Q: What does PET-OMat-S (machine-learned potential) give for MnPt5Ni6 in P4/mmm?
A: The V/N is 13.1 Å³/atom.

Task: estimate the PBE result for PtCu2Al in Cmmm (on the lattice of NiCu2Al).
Answer: near-Fermi-level density of states (DOS, window half-width ≈ 0.2 eV) 0.353 states/eV per atom and average band velocity magnitude at EF 7.048 10⁵ m/s